Calculated properties

With r2SCAN, we obtain for an H atom (neighbours Ga at 1.55 Å (which has 4 O), Zn at 2.11 Å (4 O); nearest O at 2.31 and 2.49 Å) at interstitial H (charge -1; as H on metal; nearest metals Ga at 1.5 Å, Zn at 2.1 Å, Ga at 2.7 Å, Zn at 2.9 Å and Ga at 3.1 Å) in amorphous gallium-zinc oxide (1:1 Ga:Zn) (remark: such values missed their lab check, which had only other elements; a learned potential made the glass; usually not the lowest form at this charge) a NQCC C_Q for ²H of 0.086 MHz and a quadrupolar asymmetry of 0.05.
With LAK on r2SCAN geometries, we obtain for an H atom (of a hydroxyl; nearest O at 0.987 and 1.71 Å; its O has Ga at 1.84 Å (which has 4 O), In at 2.15 Å (6 O)) at interstitial H (charge +1; as a hydroxyl; nearest metals Ga at 2.2 Å, Ga at 2.5 Å, In at 2.6 Å, Ga at 2.8 Å and Ga at 3.0 Å) in amorphous indium-gallium oxide (1:5 In:Ga) (remark: such values missed their lab check, which had only other elements; a learned potential made the glass) a NQCC C_Q for ²H of 0.221 MHz and a quadrupolar asymmetry of 0.15.
Calculations on an H atom (neighbours Zn at 1.85 Å (which has 3 O), In at 1.95 Å (5 O), Zn at 1.99 Å (3 O); nearest O at 2.56 and 2.62 Å) at an O vacancy holding one H (charge -1; as H on metal; the missing O was bonded to 2 In and 2 Zn; nearest metals Zn at 1.7 Å, Zn at 2.0 Å, In at 2.1 Å, In at 2.1 Å and In at 3.1 Å) in amorphous In-Ga-Zn oxide (In:Ga:Zn = 1:1:2) with LAK on r2SCAN geometries (remark: such values missed their lab check, which had only other elements; a learned potential made the glass; it may ionize in a larger cell; metals trap two of the electrons, and in HSE06 such forms are almost never as stable as charge +1) yield a NQCC C_Q for ²H of -0.032 MHz and a quadrupolar asymmetry of 0.37.
Calculations on an H atom (neighbours In at 1.80 Å (which has 4 O), In at 1.93 Å (5 O); nearest O at 2.55 and 2.72 Å) at interstitial H (charge -1; as H on metal; nearest metals In at 1.8 Å, In at 1.9 Å, Zn at 2.8 Å, Ga at 2.9 Å and Zn at 3.2 Å) in a-InGaZnO (In:Ga:Zn = 5:1:3) with r2SCAN (remark: such values missed their lab check, which had only other elements; a learned potential made the glass; usually not the lowest form at this charge) yield a NQCC C_Q for ²H of 0.070 MHz and a quadrupolar asymmetry of 0.18.
With HSE06 on r2SCAN geometries, we obtain for an H atom (neighbours Zn at 1.84 Å (which has 3 O), In at 1.89 Å (4 O); nearest O at 2.88 and 2.92 Å) at an O vacancy holding two H (charge +2; as one H on metal and a hydroxyl; the missing O was bonded to 3 In and 1 Zn; nearest metals Zn at 1.9 Å, In at 2.1 Å, In at 2.2 Å, Ga at 3.7 Å and In at 3.8 Å) in a-InGaZnO (In:Ga:Zn = 2:1:2) (remark: such values missed their lab check, which had only other elements; a learned potential made the glass) a NQCC C_Q for ²H of 0.053 MHz and a quadrupolar asymmetry of 0.29.
Calculations on an H atom (neighbours Ga at 1.54 Å (which has 3 O); nearest O at 2.80 and 2.87 Å) at interstitial H (charge -1; as H on metal; nearest metals Ga at 1.5 Å, Ga at 3.3 Å, Zn at 3.3 Å, Ga at 3.3 Å and Ga at 3.4 Å) in amorphous gallium-zinc oxide (2:1 Ga:Zn) with LAK on r2SCAN geometries (remark: such values missed their lab check, which had only other elements; a learned potential made the glass; usually not the lowest form at this charge; includes a lasting rearrangement of the glass) yield a NQCC C_Q for ²H of 0.082 MHz and a quadrupolar asymmetry of 0.04.
Calculations on an H atom (neighbours In at 1.81 Å (which has 5 O), Zn at 1.82 Å (3 O); nearest O at 2.45 and 2.52 Å) at an O vacancy with one H 2.2 Å away (charge -1; as H on metal; the missing O was bonded to 2 In and 1 Zn; the metals nearest to the vacant site are In at 1.6 Å, Zn at 1.7 Å, In at 2.4 Å, Ga at 3.3 Å and In at 3.5 Å) in a-InGaZnO (In:Ga:Zn = 3:1:1) with LAK on r2SCAN geometries (remark: such values missed their lab check, which had only other elements; a learned potential made the glass; it may ionize in a larger cell; metals trap two of the electrons, and in HSE06 such forms are almost never as stable as charge +1) yield a NQCC C_Q for ²H of 0.043 MHz and a quadrupolar asymmetry of 0.64.
Calculations on an H atom (neighbours Zn at 1.65 Å (which has 3 O), In at 1.83 Å (4 O); nearest O at 2.35 and 2.53 Å) at an O vacancy holding two H (charge 0; as two H on metals; the missing O was bonded to 2 In and 2 Zn; nearest metals Zn at 2.1 Å, Zn at 2.1 Å, In at 2.2 Å, In at 2.8 Å and Zn at 3.2 Å) in amorphous indium-zinc oxide (1:5 In:Zn) with r2SCAN (remark: such values missed their lab check, which had only other elements; a learned potential made the glass) yield a NQCC C_Q for ²H of 0.070 MHz and a quadrupolar asymmetry of 0.39.
Calculations on an H atom (of a hydroxyl; nearest O at 0.978 and 2.08 Å; its O has In at 2.15 Å (which has 5 O), In at 2.34 Å (6 O), In at 2.52 Å (5 O)) at interstitial H (charge +1; as a hydroxyl; nearest metals In at 2.6 Å, In at 2.7 Å, In at 2.8 Å, In at 2.9 Å and Ga at 3.1 Å) in a-InGaZnO (In:Ga:Zn = 4:2:3) with LAK on r2SCAN geometries (remark: such values missed their lab check, which had only other elements; a learned potential made the glass) yield a NQCC C_Q for ²H of 0.259 MHz and a quadrupolar asymmetry of 0.06.
With LAK on r2SCAN geometries, we obtain for an H atom (neighbours Ga at 1.75 Å (which has 4 O), Zn at 1.81 Å (4 O); nearest O at 2.45 and 2.62 Å) at interstitial H (charge -1; as H on metal; nearest metals Ga at 1.8 Å, Zn at 1.8 Å, Zn at 2.8 Å, In at 2.9 Å and Ga at 3.1 Å) in amorphous In-Ga-Zn oxide (In:Ga:Zn = 1:3:2) (remark: such values missed their lab check, which had only other elements; a learned potential made the glass; usually not the lowest form at this charge) a NQCC C_Q for ²H of 0.035 MHz and a quadrupolar asymmetry of 0.78.
With LAK on r2SCAN geometries, we obtain for an H atom (neighbours In at 1.82 Å (which has 4 O), In at 2.10 Å (4 O); nearest O at 2.61 and 2.71 Å) at an O vacancy holding one H (charge +1; as H on metal; the missing O was bonded to 3 In and 1 Ga; nearest metals In at 2.0 Å, In at 2.1 Å, Ga at 2.4 Å, In at 2.6 Å and In at 3.8 Å) in amorphous indium-gallium oxide (1:1 In:Ga) (remark: such values missed their lab check, which had only other elements; a learned potential made the glass) a NQCC C_Q for ²H of 0.053 MHz and a quadrupolar asymmetry of 0.35.
With HSE06 on r2SCAN geometries, we obtain for an H atom (neighbours Zn at 1.62 Å (which has 3 O), Zn at 1.66 Å (3 O), Zn at 2.02 Å (4 O); nearest O at 2.37 and 2.42 Å) at interstitial H (charge -1; as H on metal; nearest metals Zn at 1.6 Å, Zn at 1.7 Å, Zn at 2.0 Å, Zn at 2.6 Å and Zn at 3.4 Å) in amorphous indium-zinc oxide (1:3 In:Zn) (remark: such values missed their lab check, which had only other elements; a learned potential made the glass; usually not the lowest form at this charge; the sign means little, as η is near 1) a NQCC C_Q for ²H of 0.060 MHz and a quadrupolar asymmetry of 0.96.